Calculated properties

| compound | symmetry | case | method | remark | result |
|---|---|---|---|---|---|
| cubic Cu (copper) | Fm-3m, No. 225 | vacancy-trapped oxygen, oxygen with 4 Cu in its first coordination shell | r2SCAN+rVV10 on rescaled r2SCAN geometries | not checked against measurements | binding energy of interstitial oxygen to the vacancy excluding ZPE (positive for attraction) 0.99 eV; trapping energy of interstitial oxygen at the vacancy (positive if trapping is favourable, including r2SCAN zero-point energy) 1.02 eV |
| O-precovered Ru(0001) (0.25 ML, hcp sites, 2×2) | - | O atom (bonded to Ru, and to 2 Ru of the surface) of intact adsorbed RuO4, adsorbed at an areal density of 0.99/nm² | r2SCAN ΔSCF on r2SCAN+rVV10 geometries | its lab check passed, but had no case like this; partly dissociated, with a bond stretched by over 18%; at best metastable, as a reacted form is lower | Fermi-referenced O 1s XPS binding energy calibrated to a single measured peak 529.88 eV |
| InGaZnO4 in the amorphous state | - | In atom (with a share of the trapped electrons; neighbours O at 2.10, 2.16, 2.25 and 2.26 Å; nearest metal Ga at 2.63 Å; 1.86 Å from the defect) at an O vacancy (charge 0; the missing O was bonded to 2 In and 1 Ga; nearest metals Ga at 1.7 Å, In at 1.9 Å, In at 2.7 Å, In at 3.5 Å and In at 3.6 Å) | r2SCAN ΔSCF | not checked against measurements; a learned potential made the glass | indium 3d core-level binding energy minus its mean value in the film without defects -0.62 eV |
| wurtzite-type GaN with neodymium substituted on 4.17% of the cation sites | - | relaxed lattice parameters and positions (zero stress), one Ga46Nd2N48 SQS, no configurational averaging | r2SCAN+rVV10 | not checked against measurements | thickness coupling coefficient kt² 1.9 % |
| CsCl-type osmium monosilicide | - | geometry optimized at the r²SCAN level | r2SCAN with spin–orbit coupling + Boltzmann transport with a constant mean free path | the same calculation in r2SCAN missed its lab check; the mean Hall coefficient's sign depends on the scattering that is assumed | ordinary R_H (295 K, B → 0) -7.49 ×10⁻¹⁰ m³/C |
| gaseous RuBr2(CO)3 | - | name: dibromotricarbonylruthenium | ωB97M-V//ωB97X-D3(BJ) | - | proportion of Br 4p character in the vertically ionised molecular orbital 88 %; proportion of Ru 4d character in the vertically ionised molecular orbital 9 %; root-mean-square radius of the orbital emptied on vertical ionisation 1.7 Å |
| gaseous SiH2F2 | - | name: difluorosilane | binary-encounter-Bethe (BEB) theory on Hartree-Fock orbitals with an ωB97M-V threshold | not checked against measurements | total ionization cross section at an incident electron energy of 15 eV 0.180 Å²; total ionization cross section at an incident electron energy of 20 eV 0.797 Å²; total ionization cross section at an incident electron energy of 30 eV 2.46 Å²; total ionization cross section at an incident electron energy of 50 eV 4.11 Å²; total ionization cross section at an incident electron energy of 70 eV 4.73 Å²; total ionization cross section at an incident electron energy of 100 eV 4.92 Å² |
| 4H-SiC | P63mc | Be on Si's site, on the 2b site with 4 C neighbours at a mean 1.89 Å, in the growth that favours it most, with chemical potentials relative to the elements of -0.43 eV for Be and -0.59 eV for Si | r2SCAN with HSE06 band edges | a lower state may be missing; not checked against measurements | charge-state -2 formation energy (E_F at the VB maximum) 5.74 eV; defect formation energy at mid-gap 2.60 eV |
| hydroxylated monoclinic ZrO2(001) with 7.5 bridging OH/nm² | - | reaction O-H* + AlMe2Cl → O-AlMeCl* + CH4 (first ligand exchange), 1.07 nm² surface cell | HSE06-D3(BJ)//r2SCAN+rVV10 | r2SCAN+rVV10 missed its lab check on barriers | activation energy from the adsorbed state 0.78 eV; transition-state energy relative to the separated reactants -1.57 eV; reverse barrier from the adsorbed products 1.03 eV |
| the reaction BO* → B* + O* on Al/Sc-terminated Al3Sc(111) | - | - | r2SCAN+rVV10//rev-vdW-DF2 | not checked against measurements; the surface itself rearranges; an adsorbed atom has sunk below the surface | reaction energy for separately adsorbed reactants and products -1.00 eV |
| dissociative ionization of gaseous IrH(CO) into Ir(CO) + H⁺ + 2 e⁻ by electron impact | - | - | r2SCAN-D4//ωB97X-D3(BJ) | not checked against measurements; includes a large, rough spin-orbit shift | reaction threshold energy from thermochemistry at 0 K 16.41 eV |
| uncovered (110) face of molybdenum | - | surface Mo atom (bonded to 10 Mo, and to N of the adsorbate; 0.1 Å above the adsorbate-free surface's top heavy atom; one of 2 alike) beside intact adsorbed SiMe2(NMe2)2, adsorbed at an areal density of 0.89/nm² | PBEsol ΔSCF on r2SCAN+rVV10 geometries | its lab check passed, but had no case like this; at best metastable, as a reacted form is lower | Fermi-referenced Mo 3d5/2 XPS binding energy calibrated to a single measured peak 227.78 eV; XPS chemical shift of Mo 3d5/2 from the substrate component -0.11 eV |
| monoclinic hafnium(IV) oxide | - | H_i-N_i, spin magnetic moments of 1 and 0 μB in charge states +1 and 0, respectively, metastable in charge state +1 | DD-r2SCAN | one charge is never the lowest (negative U); the host also self-traps holes; such barriers missed their lab check, and real ones can be far lower | activation barrier for capture of a hole at charge 0, Marcus model 0.00 eV |
| HfO2 in the tetragonal P42/nmc phase with 3.12% silicon and 3.12% titanium substitution on the cation sublattice | - | relaxed lattice parameters and positions (zero stress), one Hf30SiTiO64 SQS, no configurational averaging | DFT-r2SCAN | not checked against measurements; the tetragonal cell is distorted, and is tetragonal only on average | mean electronic dielectric constant 4.71 |
| Si–O bond scission by H3PO4(aq) in the SiF3-OB(OH)2 cluster model of borosilicate glass | - | 3 additional explicit water molecules, 1 M etchant, associative mechanism | PBE0-D3(BJ)/SMD//B3LYP-D4 | this method missed its lab check; the change with temperature is unreliable; rough, as its top isn't a saddle | decadic logarithm of the Eyring–Polanyi rate per bond in s⁻¹ at 80 °C with etchant at 1 mol dm⁻³ 6.5; decadic logarithm of the Eyring–Polanyi rate per bond in s⁻¹ at 160 °C with etchant at 1 mol dm⁻³ 5.6 |
| an N vacancy near the interface of Si3N4 on the polar faces of Al0.25Ga0.75N | - | 3.4 Å into the amorphous Si3N4 from interface 1, the metal face, (0001), of Al0.25Ga0.75N against Si3N4, at a site bonded to 3 Si, Fermi level at the VBM of Al0.25Ga0.75N, against N2 molecules | DFT-r2SCAN | one site in one model; includes a wider rearrangement of the stack; not checked against measurements | formation energy (q = 0) 5.51 eV; formation energy (q = -1) 7.98 eV |
| hexagonal WC (tungsten monocarbide) | P-6m2, No. 187 | neutral V_C center, rich conditions defined by equilibrium with the elemental solids or by vacancy formation energies falling to zero, other intermetallic or compound phases disregarded | PBEsol on r2SCAN geometries | not checked against measurements | formation energy under W-rich conditions 2.16 eV; formation energy under C-rich conditions 2.65 eV |
| F on O's site in amorphous In-Ga-Zn oxide (In:Ga:Zn = 1:3:2) | - | mean over sites | DFT-HSE06 | a learned potential made the glass; not checked against measurements | energy of the oxygen vacancy filling reaction with half a molecule of F2 (defect charge 0 unfilled and +1 filled, Fermi level at the conduction band minimum, negative if favoured) -3.86 eV; energy of the oxygen vacancy filling reaction with half a molecule of F2 (defect charge +2 unfilled and +1 filled, Fermi level at the conduction band minimum, negative if favoured) -4.58 eV |
| NiSi2 | Fm-3m | randomly placed interstitial O atoms, 2.9 per 100 lattice sites | DFT-PBEsol | - | mass per unit volume 4.79 g/cm3; (V − V_perfect)/V_perfect at equal number of lattice sites (uncertainty ≥ 0.5 pp) 2.9 % |
| gas-phase reaction cyclo[C(CH2CH3)CH2CH2CH2CH2CH] → cyclo[C(CH2CH3)CHCH2CH2CHCH] + H2 | - | - | r2SCAN-D4//PBE0-D3(BJ) | not checked against measurements | molar enthalpy of reaction at 298 K 114.4 kJ mol⁻¹ |
| Al-terminated θ-CuAl2(110) / 11 atomic planes of Ta-terminated rock-salt TaN(111) / Al-terminated θ-CuAl2(110) junction | - | bottom layer first, near-coincidence cell with 3, 7 and 3 surface unit cells, strain no more than 2.1%, twist angles between neighbouring crystals' close-packed directions θ_1 = 17°, θ_2 = 17° | PBEsol + Landauer transport | the same calculation in r2SCAN missed its lab check on sharp joins of pure metals; an idealized interface; may not be converged; a lower structure may exist | RA product 5.09 fΩ m²; mean electron reflection probability 82.3 %; Landauer conductance per unit area 0.1618 ×10¹⁵ S/m² |
| Ir(111), with a quarter layer of O in fcc hollows (2×2) | - | S atom (bonded to C, and to Ir of the surface) of intact adsorbed COS, coverage 0.98 per nm² | RPBE ΔSCF on r2SCAN+rVV10 geometries | not checked against measurements; at best metastable, as a reacted form is lower | BE(S 2p3/2) + Φ(adsorbate-free surface) − BE(S 2p3/2, S bonded to C in COS gas) -3.81 eV |
| gaseous Hacnac | - | name: 4-methylamino-3-penten-2-one | CCSD(T)//ωB97X-D3(BJ) | - | ionisation energy (vertical) 7.86 eV; IP_ad 7.63 eV |
| clean RuAl(110) | - | Zr atom (bonded to 4 Cl, and to Ru of the surface) of intact adsorbed ZrCl4, adsorbed at an areal density of 1.00/nm² | r2SCAN ΔSCF on r2SCAN+rVV10 geometries | not checked against measurements; less sure for a transition metal in a compound | ΔBE(Zr 3d5/2) vs. Zr bonded to 4 Cl in gas-phase ZrCl4, after adding the work function Φ of the adsorbate-free surface -4.40 eV; initial-state component of the Zr 3d5/2 XPS chemical shift with respect to Zr coordinated by 4 Cl in gaseous ZrCl4, after addition of the adsorbate-free substrate's work function -1.28 eV; final-state (FS) term of the Zr 3d5/2 CLS (ref. Zr bound to 4 Cl in ZrCl4 gas, adsorbate-free surface WF added) -3.12 eV |